IrF₃* → IrF₂* + F* on Al/Ir-terminated IrAl(110)
functional: harmonic transition-state theory on RPBE//rev-vdW-DF2
remark: further bonds break past the saddle
log10 of the forward rate constant in s⁻¹ (200 °C): 9.0
log10 of the forward rate constant in s⁻¹ (300 °C): 9.9
log10 of the forward rate constant in s⁻¹ (400 °C): 10.5
log10 of the backward rate constant in s⁻¹ (300 °C, per site at unit coverages): 9.0